crystal  space group  functional  result
monoclinic HfCoF<sub>6</sub>  C2/m  hybrid DFT (HSE06)  calculated minimum vertical gap between the valence and conduction bands 5.21 eV; calculated E<sub>g</sub>^SOC 5.20 eV
tetragonal Mg<sub>2</sub>AgRbF<sub>6</sub>  P4/mmm  DFT (r2SCAN)  m<sub>e</sub>* in the ab plane 0.61 m_e; c-axis electron effective mass 0.88 m_e
orthorhombic SnAu<sub>2</sub>P<sub>2</sub>  Cmcm  DFT (r2SCAN)  imaginary dielectric function ε<sub>2</sub> (interband only) at 3 eV 10; imaginary dielectric function ε<sub>2</sub> (interband only) at 5 eV 8.7
orthorhombic BiGa<sub>2</sub>In<sub>4</sub>  Cmmm  DFT (r2SCAN)  ratio of absorption cross-section to particle volume for a small sphere suspended in water at wavelengths of 400 to 700 nm 5.5 μm²/μm³; ratio of absorption cross-section to particle volume for a small sphere suspended in water at wavelengths of 700 to 1350 nm 2.0 μm²/μm³